Crystal & Case & Functional & Sb-H distance at the transition state (a bond that the reaction forms) [Å] & Br-H distance at the transition state (a bond that the reaction breaks) [Å] & Lower bound on the transition state's imaginary frequency [cm-1] \\
\hline
unpassivated GaSb(110) surface & etch step *SbH + HBr(g) → Br (on 1 Ga) + *SbH-H (HBr splitting its H-Br bond; once the site has reacted with 1 HBr), 1.58 nm² cell & r2SCAN+rVV10 & 1.98 & 1.80 & 399 \\